Calculated properties

[DFT-HSE06] O3-type NaCrS2: theoretical smallest direct gap = 2.85 eV
[PET-MAD scaled to r2SCAN+rVV10, in a cluster expansion on structures that the potential relaxed and DFT didn't] Ag3Hg2In3Te8 [No. 81], pair: Ag Hg (remark: or higher): T for full site disorder (MLIP-based CE, DFT-scaled) = 4000 K
[DFT-r2SCAN] Nb4Re(10-10) [No. 166]: surface energy = 2.87 J m-2
[DFT-r2SCAN] Ni5Ir4 [No. 139]: magnetization M = 0.45 Bohr magnetons per atom
[DFT-r2SCAN] RhAuBe2(111) [No. 225]: surface energy = 1.75 J m-2
[DFT-r2SCAN] Ni2Pd [No. 139]: average energy of a set of vacancies = 1.29 eV
[RPBE] NbPd6Al [No. 123] (remark: −0.04 eV on another face): RPBE adsorption energy of H = -0.52 eV
[r2SCAN+rVV10] ZnInAsTe [No. 160], neutral Te vacancy, Te-rich: formation energy E_f = 3.17 eV